Computed values

Within GGA-PBEsol, cubic SnTiSr₂O₆ (space group Fm-3m, no. 225) (+2% biaxial strain in the (001) plane, other dimensions held) (remark: doubtful) is found to have a hole effective mass (harmonic mean over directions) of 1.112 mₑ.

tetragonal ZrAl₂SrO₆ (space group P4/mmm, no. 123) was studied in GGA-PBEsol, where its hole effective mass (harmonic mean over directions) equals 0.780 mₑ.

orthorhombic TaCuS₃ (space group Pnma, no. 62) (+1% biaxial strain in the (001) plane) was studied in GGA-PBEsol, where its hole effective mass (harmonic mean over directions) equals 1.001 mₑ, its strain energy equals 1.308 meV atom⁻¹ and its mean in-plane stress σ_∥ (positive = tensile) equals 1.181 GPa.

Within r²SCAN, a nanosheet of Sn₂SSe₃ (remark: doubtful) is found to have a hole effective mass (harmonic mean over directions) of 0.435 mₑ.

orthorhombic WMo₃S₈ (space group Imm2, no. 44) was studied in r2SCAN+D3(BJ), where its hole effective mass (harmonic mean over directions) equals 0.708 mₑ.

In2GaAlS6 (space group P-6m2) (at 2 GPa) was studied in revPBE+D3(BJ), where its hole effective mass (harmonic mean over directions) equals 0.825 mₑ.

Within DFT-LDA, monoclinic Cd₅Mg₃Te₈ (space group Pm, no. 6) is found to have a hole effective mass (harmonic mean over directions) of 0.238 mₑ and a relative energy taking the Amm2 atomic ordering with 54% unlike-species pairs as zero of -0.441 meV atom⁻¹.

orthorhombic zinc metasilicate (space group Imm2, no. 44) was studied in GGA-PBEsol, where its hole effective mass (harmonic mean over directions) equals 0.983 mₑ.

monoclinic Pb₂CdMgO₄ (space group Pm, no. 6) (+3.6% shear strain between [001] and [010]) was studied in mBJ (remark: doubtful), where its hole effective mass (harmonic mean over directions) equals 2.931 mₑ.

Within r2SCAN+D3(BJ), orthorhombic Zn₂MgS₂Te (space group Imm2, no. 44) is found to have a hole effective mass (harmonic mean over directions) of 0.613 mₑ.

monoclinic titanium(IV) oxide (space group P2₁/c, no. 14) (on the lattice of ZrO2) was studied in GGA-PBE, where its hole effective mass (harmonic mean over directions) equals 1.485 mₑ. Measurements on unstrained TiO2 (anatase, I41/amd) find a hole mass of 0.8 m_e.

theta-aluminum(III) oxide (+2% uniaxial strain along [001]) was studied in GGA-PBEsol, where its hole effective mass (harmonic mean over directions) equals 4.082 mₑ, its strain energy equals 3.041 meV atom⁻¹ and its σ (uniaxial, tension positive) equals 5.292 GPa.